DFT results

## MgBi2Te4 [R-3m, rhombohedral]
optB86b-vdW results
crystal density: 6.97 g/cc
energy above the convex hull of competing phases: 4 meV atom⁻¹

## ZnCdGe2As4 [I-4, tetragonal]
r²SCAN results
crystal density: 5.41 g/cc
energy above the convex hull of competing phases: 11 meV atom⁻¹